Y₂VO₅ (space group C2/c), N at the O position (site 2 of 5), 1 out of 20
functional: r2SCAN meta-GGA
total spin magnetic moment of the cell: 3 μ_B
maximum atom-resolved spin moment: 0.754 μ_B

Bi₂Se₂ClI (space group P3m1), Ti at the Bi position (6-fold site), 1 out of 8
functional: rVV10
total spin magnetic moment of the cell: 1 μ_B
maximum atom-resolved spin moment: 0.854 μ_B

Ba4SeTe3 (space group Cmmm), neutral Te vacancy (site 2 of 2), 32-atom cell
functional: r2SCAN+D3(BJ)
remark: doubtful: the moment doesn't fit the electron count, so bands are partly filled on this k-mesh
total spin magnetic moment of the cell: 0.817 μ_B
maximum atom-resolved spin moment: 0.020 μ_B

tetragonal rubidium hexaiodotellurate, neutral vacant I site (5-fold site), supercell of 36 atoms
functional: DFT-LDA
total spin magnetic moment of the cell: 1 μ_B
maximum atom-resolved spin moment: 0.516 μ_B

chalcopyrite cadmium silicon arsenide, Sc at the Cd position, 1 out of 8
functional: vdW-DF2
remark: doubtful
total spin magnetic moment of the cell: 0.214 μ_B
maximum atom-resolved spin moment: 0.101 μ_B

rhombohedral barium titanium oxide (space group R3m), Na at the Ti position, 1 out of 7
functional: rMS-RPBEl
total spin magnetic moment of the cell: 2.999 μ_B
maximum atom-resolved spin moment: 0.208 μ_B

B-vanadia, Pt at the vanadium position, 1 out of 8
functional: AM05
total spin magnetic moment of the cell: 1 μ_B
maximum atom-resolved spin moment: 0.478 μ_B

HfVO₄ (space group P2/c), neutral Hf on the vanadium site, supercell of 24 atoms
functional: r2SCAN meta-GGA
total spin magnetic moment of the cell: 3 μ_B
maximum atom-resolved spin moment: 0.836 μ_B